According to HSE06 hybrid DFT, Cs2ZnOs(CN)6 (Fm-3m) has a calculated minimum direct band gap of 5.73 eV, a calculated band gap including spin-orbit coupling of 5.23 eV and a calculated minimum direct band gap with spin-orbit coupling of 5.51 eV.

According to HSE06 hybrid DFT, RbK2AgO (P4/mmm) has a calculated minimum direct band gap of 1.27 eV and a calculated band gap including spin-orbit coupling of 1.15 eV.